Ru2B3 (P63/mmc), (11-20) top surface, current in that plane and perpendicular to [1-100], single crystal with fully diffuse surfaces / r2SCAN + a Boltzmann size-effect model (remark: not checked against measurements; its bulk resistivity comes from a calculation that missed its lab check) / square-wire resistivity at 295 K (5 nm wide): 21.1 μΩ cm / square-wire resistivity at 295 K (10 nm wide): 15.2 μΩ cm / square-wire resistivity at 295 K (20 nm wide): 11.9 μΩ cm
Al8Mo3 (C2/m), (011) top surface, current along [100], single crystal with fully diffuse surfaces / r2SCAN + a Boltzmann size-effect model (remark: not checked against measurements; its bulk resistivity comes from a calculation that missed its lab check; it has a gap in HSE06, so may be no metal) / square-wire resistivity at 295 K (5 nm wide): 995 μΩ cm / square-wire resistivity at 295 K (10 nm wide): 619 μΩ cm / square-wire resistivity at 295 K (20 nm wide): 413 μΩ cm